{"compound": "Pt₃S₃Te₂Se", "system": "two-dimensional (2D) nanosheet, -1% biaxial strain in its plane", "method": "DFT-LDA", "remark": "doubtful", "ionization potential [eV]": 5.2}
{"compound": "CdBr₂", "system": "two-dimensional (2D) nanosheet", "method": "DFT (PBEsol)", "ionization potential [eV]": 7.2}
{"compound": "InGa5Te6", "system": "sheet, +2.4% biaxial strain in its plane", "method": "r2SCAN+D3(BJ)", "ionization potential [eV]": 5.4}
{"compound": "GeTe", "system": "two-dimensional (2D) nanosheet", "method": "DFT (PBE)", "ionization potential [eV]": 4.0}
{"compound": "HfS₂", "system": "two-dimensional (2D) nanosheet", "method": "r2SCAN meta-GGA", "ionization potential [eV]": 6.8}
{"compound": "Al₂SeS", "system": "two-dimensional (2D) nanosheet", "method": "r2SCAN meta-GGA", "ionization potential [eV]": 6.2}
{"compound": "SnPt₂SSe₅", "system": "two-dimensional (2D) nanosheet, +1% uniaxial strain in its plane, at right angles to a shortest lattice vector", "method": "DFT (PBEsol)", "remark": "doubtful", "ionization potential [eV]": 5.6}
{"compound": "VSSe", "system": "two-dimensional (2D) nanosheet", "method": "DFT (PBE)", "remark": "doubtful", "ionization potential [eV]": 5.8}
{"compound": "GeSb₂Se₄", "system": "two-dimensional (2D) nanosheet", "method": "HSE06 hybrid DFT", "remark": "doubtful", "ionization potential [eV]": 5.0}
{"compound": "Mo₂SSe₃", "system": "two-dimensional (2D) nanosheet, -3% uniaxial strain along a shortest lattice vector", "method": "DFT (PBE)", "remark": "doubtful", "ionization potential [eV]": 5.2}
{"compound": "GeSnS4", "system": "sheet", "method": "DFT (PBEsol)", "ionization potential [eV]": 6.5}
{"compound": "In₃GaS₄", "system": "two-dimensional (2D) nanosheet, -0.5% biaxial strain in its plane", "method": "r2SCAN meta-GGA", "remark": "doubtful", "ionization potential [eV]": 6.7}
{"compound": "HgGeS2", "system": "sheet, on the lattice of HgGeSe2", "method": "DFT (PBEsol)", "remark": "doubtful", "ionization potential [eV]": 5.9}
{"compound": "Sb₂STe₂", "system": "two-dimensional (2D) nanosheet", "method": "PBE+D3", "remark": "doubtful", "ionization potential [eV]": 6.2}
{"compound": "HfTiAs₂Br₂", "system": "two-dimensional (2D) nanosheet", "method": "LAK", "remark": "doubtful", "ionization potential [eV]": 5.4}
{"compound": "SnS₂", "system": "two-dimensional (2D) nanosheet", "method": "HSE06 hybrid DFT", "ionization potential [eV]": 7.4}
{"compound": "Hf₄Se₃S₅", "system": "two-dimensional (2D) nanosheet, +2.4% biaxial strain in its plane", "method": "revTPSS", "ionization potential [eV]": 6.1}
{"compound": "WTe₂", "system": "two-dimensional (2D) nanosheet, +1.5% biaxial strain in its plane", "method": "DFT (PBE)", "ionization potential [eV]": 4.8}
{"compound": "WMoS3Te", "system": "sheet", "method": "r2SCAN meta-GGA", "remark": "doubtful", "ionization potential [eV]": 6.0}
{"compound": "Sb₄Se₃S₃", "system": "two-dimensional (2D) nanosheet", "method": "DFT (PBE)", "remark": "doubtful", "ionization potential [eV]": 5.0}
{"compound": "GaTe", "system": "two-dimensional (2D) nanosheet, on the lattice of GaSe", "method": "PBE+D3", "ionization potential [eV]": 4.5}
{"compound": "PbSnCl4", "system": "sheet, +2% uniaxial strain along a shortest lattice vector", "method": "DFT (PBE)", "ionization potential [eV]": 6.8}
{"compound": "Mg2GeSe6S", "system": "sheet", "method": "vdW-DF", "remark": "doubtful", "ionization potential [eV]": 6.2}
{"compound": "WMoSe₄", "system": "two-dimensional (2D) nanosheet", "method": "r2SCAN meta-GGA", "ionization potential [eV]": 5.2}